1. the reaction MoCp(CO)2(NO)* → MoCp(CO)(NO)* + CO* on Mo(110): optB88-vdW//rev-vdW-DF2 (remark: this method puts whole depositions too far uphill) reaction energy (each species adsorbed separately) -0.08 eV
2. W adatom on free-standing O-doped 1H-WSe₂ monolayer (one upper-face Se replaced by O), at its adsorption site for approach from above: r2SCAN+rVV10 Bader charge of W 0.84 e, Hirshfeld moment of W 0.00 μB, net spin moment 0 μB, shortest W-O distance 2.06 Å, shortest W-Se distance 2.42 Å, shortest W-W distance 2.65 Å
3. zinc oxide in P6₃mc, glide on (0001) with slip vector 1/3[11̄00], slip between the narrowly spaced planes (glide set), biaxial in-plane strain of +2%: r2SCAN (remark: not checked against measurements) unstable stacking fault energy (relaxed only along the normal) 946 mJ/m², fraction of the slip at the energy's maximum (relaxed only along the normal) 0.5, greatest restoring stress (relaxed only along the normal) 16.11 GPa, fault energy after the whole slip (relaxed only along the normal) 102 mJ/m²
4. amorphous indium gallium zinc oxide with an atomic ratio of In:Ga:Zn = 1:3:2, In atom (bonded to 5 O and 1 H; to 5 O without the defect; 2.23 Å from the defect) at an O vacancy holding two H (charge +2; as one H on metal and a hydroxyl; the missing O was bonded to 2 In and 1 Ga; nearest metals Ga at 1.9 Å, In at 2.1 Å, In at 2.2 Å, Ga at 3.2 Å and Ga at 3.2 Å): LAK on r2SCAN geometries (remark: such values missed their lab check, which had only other elements; a learned potential made the glass) quadrupole coupling C_Q of ¹¹⁵In 378 MHz
5. polar Pca2₁ Hf₀.₅Zr₀.₅O₂ containing Al on 12.5% of cation sites together with compensating O-site vacancies on 3.12% of O sites, (111)-oriented film at 0% biaxial strain, single Hf₁₄Zr₁₄Al₄O₆₂ special quasirandom structure: r2SCAN+rVV10 (remark: not checked against measurements; the polar phase is strongly distorted; a more distorted form of the stress-free polar phase is lower) mean optical permittivity 4.68
6. alpha-quartz SiO2 in P3221, vacancy of Si next to interstitial H, charge 0, spin 1/2, about C1 symmetry, nucleus: Si with 4 O at 1.61 to 1.62 Å, 3.11 Å from the atom with the most spin: HSE06 net spin on the atom (in its Voronoi cell) 0.000 electrons
7. Ba-doped tetragonal (P42/nmc) Hf₀.₅Zr₀.₅O₂ with Ba on 3.12% of cation sites and compensating vacancies on 1.56% of O sites, epitaxial constraint: polar phase (001), biaxial strain +1%, orientation of lowest energy for this phase, 1 SQS, Zr₁₆Hf₁₅BaO₆₃: PBEsol (remark: not checked against measurements; the tetragonal cell is distorted, and is tetragonal only on average) shortest edge of the pseudocubic cell 5.088 Å, middle edge of the pseudocubic cell 5.095 Å, longest edge of the pseudocubic cell 5.315 Å
8. β-silicon nitride in P6₃/m, substitutional As impurity at the Si site, total magnetic moment 0 μB for q = +1 and 1 μB for q = 0: DD-r2SCAN (remark: one charge is never the lowest (negative U); such values missed their lab check) relaxation energy (charge +1, from the geometry of charge 0) 1.71 eV, Huang Rhys factor (charge +1, from the geometry of charge 0) 28, effective phonon energy (charge +1, along the +1/0 configuration coordinate) 57 meV, relaxation energy (charge 0, from the geometry of charge +1) 1.56 eV, Huang Rhys factor (charge 0, from the geometry of charge +1) 27, effective phonon energy (charge 0, along the +1/0 configuration coordinate) 53 meV
9. formation of SiN(C(CH₃)(NCH(CH₃)₂))(CH(CH₃)₂)* and I* from SiIN(C(CH₃)(NCH(CH₃)₂))(CH(CH₃)₂)* on the NiSi(111) surface terminated by Ni and Si atoms: rev-vdW-DF2 (remark: the saddle has no imaginary mode on a rigid slab) Si-I distance in the transition state (breaking bond) 2.80 Å, net Bader charge on the adsorbate in the transition state -0.44 e, zero-point correction to the forward barrier 0.03 eV
10. clean Ru(0001), band of the antisymmetric C-H stretch of CH3 bonded to O (2 modes per cell) at the reacting site before the step OMe* + H* → MeOH (earlier: MeOH dissociates at a bond to H), cell area 1.0 nm²: r2SCAN+rVV10 (remark: such values missed their lab check in r2SCAN+rVV10) harmonic wavenumber (intensity-weighted mean) 3094 cm-1, anharmonic wavenumber (Morse estimate) 2963 cm-1, harmonic wavenumber with D in place of H 2297 cm-1
11. Σ99 (557)[1-10] symmetric tilt grain boundary in fcc Cu: r2SCAN (remark: this method missed its lab check; a lower structure may exist; may depend on the cell's size) grain boundary energy 0.643 J/m², excess volume per area 0.03 Å
12. tricarbonyl(2,3-dimethylbutadiene)ruthenium adsorbed on amorphous HfO2 with 6.7 OH per nm², non-dissociative adsorption, θ = 0.84 nm⁻²: HSE06-D3//r2SCAN+rVV10 (remark: not checked against measurements; one small patch, and a learned potential made the glass) adsorption energy (negative if bound) -1.31 eV
13. HfCl₄ adsorbed on fluorinated α-Al₂O₃(11̄02) with 8.2 terminal F and 8.2 bridging F per nm², non-dissociative adsorption, θ = 0.82 nm⁻²: rev-vdW-DF2//r2SCAN+rVV10 (remark: not checked against measurements; partly dissociated, with a bond stretched by over 18%; the surface is metastable, as it has a lower form; at best metastable, as a reacted form is lower in r2SCAN+rVV10; a bond of the surface opens) adsorption energy (negative if bound) -1.48 eV
14. non-crystalline InGaZnO₄, Ga atom (bonded to 4 O; 3.90 Å from the defect) at interstitial H (charge -1; as H on metal; nearest metals Ga at 1.6 Å, Zn at 2.0 Å, Ga at 2.8 Å, In at 3.0 Å and Ga at 3.3 Å): r2SCAN (remark: not checked against measurements; a learned potential made the glass; usually not the lowest form at this charge; includes a lasting rearrangement of the glass; without the cell's charged background, about 0.2 eV higher per unit of positive charge; with the core hole its sign may differ) initial-state Ga 1s binding-energy shift (relative to its element's mean in the defect-free film) 0.04 eV, initial-state Ga 1s binding-energy shift (relative to the same atom without the defect) 0.07 eV
15. [MoO(O₂)₂(H₂O)₂] species in an aqueous medium, distorted pentagonal bipyramidal, singlet, ligand bound by 4 O; ligand, in any protonation state: peroxide: ωB97M-V/SMD//B3LYP-D4 with no outer waters HOMO energy -9.797 eV, LUMO energy (may be a diffuse state) -0.162 eV, continuum solvation energy -163.7 kJ/mol, dipole moment 12.69 D
16. glassy Zr₂Al₂O₇, reaction Zr-O + H2O → Zr-OH + H-O of one molecule with one Zr-O bond, attack at Zr in 8-fold O coordination, breaking a typical 2.28 Å bond to O, which has 2 Al and 2 Zr nearest neighbors and bond angles of 99°, 102° and 135° with that bond: r2SCAN+rVV10 (remark: barely checked against measurements; a learned potential made the glass; other bonds change too; probably about 0.2 eV too low, to judge by coupled cluster on molecules; the search is unsure in glasses with a metal; the highest of 2 saddles; the attacked bond doesn't fully break; a higher saddle may lie on the way) transition-state energy (relative to the free gas and the empty glass) 2.08 eV, activation barrier (from the molecule's lowest state beside the bond) 0.27 eV
17. a free-standing (112) film of 8 cation layers cut from tetragonal (P42/nmc) ZrO2, indexed on a 3.6 × 3.6 × 5.2 Å cell, with 1 NH3 taken up on each face per 37 Å² cell: one-shot HSE06 on r2SCAN+rVV10 orbitals and geometries (remark: not checked against measurements; it may have no barrier to the lower form; sensitive to the arrangement of H; only metastable; the k-mesh can miss a band edge) electron affinity (from the bulk band edge, face with the higher vacuum level) 2.33 eV, electron affinity (from the bulk band edge, face with the lower vacuum level) 2.19 eV
18. amorphous In-Ga mixed oxide with a molar In-to-Ga ratio of 1:1, O atom (bonded to 2 In and 1 Ga at 1.89 to 2.14 Å), pristine, quenched model 4: r2SCAN (remark: such values missed their lab check; a learned potential made the glass) quadrupole coupling C_Q of ¹⁷O 4.79 MHz, field-gradient asymmetry η 0.81
19. near-interface oxygen vacancy in a-ZrO₂/a-SiO₂, 3-coordinated site (all Zr) in amorphous ZrO₂, 5.6 Å away from interface 1: HISS (remark: one site in one model; a lower structure may be missing; the same calculation in HSE06 missed its lab check) transition level above valence band of amorphous ZrO2 (+2/+1) 4.59 eV
20. Mo₃Al in Pm3̄n, Al-site vacancy: RPBE + dilute-defect thermodynamics with r2SCAN vibrations (remark: the same calculation in r2SCAN missed its lab check on diffusion in compounds) log10 of the equilibrium concentration per lattice site at 400 °C (stoichiometric crystal) -21.5, log10 of the equilibrium concentration per lattice site at 400 °C (0.2 at.% excess Al) -25.8, log10 of the equilibrium concentration per lattice site at 400 °C (0.2 at.% excess Mo) -17.2
21. clean Co(0001), reaction Ru(EtCp)2 → C14H17Ru* + H* (by C-H scission; Ru(EtCp)2 = bis(ethylcyclopentadienyl)ruthenium) at a full inhibitor layer of butanethiol (bound by BuSH → C4H9S* + ½ H2; 6.1 per nm²), less one molecule per cell,, 10 Pa gas pressure, 1.47 nm² cell: transition-state theory on rev-vdW-DF2//r2SCAN+rVV10 (remark: not checked against measurements; an unconfirmed saddle; with estimated vibrations) Arrhenius activation energy of the reaction from the adsorbed state (250 °C) 1.50 eV, log10 of the rate constant of the reaction from the adsorbed state in s⁻¹ (250 °C) -1.3, log10 of the reverse rate constant in s⁻¹ (250 °C) 10.2, log10 of the reaction probability per collision (250 °C) -15.9
22. adsorbed Se atom on an isolated WSe₂ monolayer (2H polytype) with both in-plane lattice constants expanded by 4%: rev-vdW-DF2 most stable charge with Fermi level in mid gap 0.00 e
23. diamond cubic silicon, pair made of a Fe interstitial and In at a substitutional site, charge +1, spin 2, about Cs symmetry, nucleus: Fe with 9 Si at 2.41 to 2.85 Å and 1 In at 2.77 Å, part of the defect and with the most spin: HSE06 net spin on the atom (in its Voronoi cell) 3.110 electrons, net s spin on the atom (in its PAW sphere) 0.019 electrons, net p spin on the atom (in its PAW sphere) 0.016 electrons, net d spin on the atom (in its PAW sphere) 3.050 electrons
24. gaseous MnCl(CO)2, name: dicarbonylchloromanganese: r2SCAN-D4//ωB97X-D3(BJ) (remark: not checked against measurements; a ground state's spin is unsure) adiabatic electron affinity 2.06 eV, anion vertical detachment energy 2.45 eV
25. gaseous CoF3⁺, sextet, cation of: cobalt trifluoride: ωB97X-D3(BJ) (remark: a ground state's spin is unsure) zero-point energy 0.162 eV
26. the aqueous equilibrium [Au(NH3)3(H2O)]³⁺ + NH3 ⇌ [Au(NH3)4]³⁺ + H2O: PBE0-D3(BJ)/SMD//B3LYP-D4 with no outer waters (remark: the same calculation in ωB97M-V/SMD missed its lab check; the method's mean absolute error on like measurements is 8.8 log units) log10 of the binding constant at 25 °C 17.1
27. dititanium nitride in P4₂/mnm, Mo interstitial: optB86b-vdW on r2SCAN geometries (remark: not checked against measurements; a lower, disordered structure isn't counted) solution energy (against bulk Mo) 5.67 eV
28. gas-phase dissociative ionization e⁻ + AlMe2(SiMe3) → AlMe2 + SiMe3⁺ + 2 e⁻: PBE0-D3(BJ)//ωB97X-D3(BJ) (remark: not checked against measurements) thermochemical threshold energy at 0 K 9.06 eV
29. polar o-Hf₀.₅Zr₀.₅O₂ with 9.38% of the cations replaced by Ce, zero stress, one Zr₁₅Hf₁₄Ce₃O₆₄ special quasirandom structure (SQS): r2SCAN+rVV10 effective coordination number of O 3.4, mean bond length of O 2.150 Å
30. clean W(110), reaction [C2H3O2]* + Ru(tmm)(CO)3 → [C2H3O2]Ru(tmm)(CO)2* + CO (Ru(tmm)(CO)3 = tricarbonyl(trimethylenemethane)ruthenium) at a full inhibitor layer of acetic acid (bound by AcOH → C2H3O2* + ½ H2; 7.4 per nm²), less one molecule per cell,, 1.48 nm² supercell: r2SCAN+rVV10 (remark: not checked against measurements) reaction energy (from the separated reactants to the adsorbed products) 1.47 eV, reaction energy (from the separated reactants to the separated products) 1.60 eV
31. gas-phase dissociative ionization e⁻ + GaH(NMe2) → GaH + NMe2⁺ + 2 e⁻: PBE0-D3(BJ)//ωB97X-D3(BJ) (remark: not checked against measurements; a ground state's spin is unsure; the ion is taken intact, though it has a lower isomer) thermochemical threshold energy at 0 K 10.31 eV
32. substitutional Cu on the Ru site at the Σ3 (112)[11̄0] symmetric tilt grain boundary of CsCl-type RuAl, solute on the Ru site 1.3 Å away from the interface plane, boundary area of 0.87 nm² per solute atom: r2SCAN (remark: not checked against measurements; the host has moments that may be an artifact) segregation energy from a substitutional site in bulk RuAl (negative if bound) -0.11 eV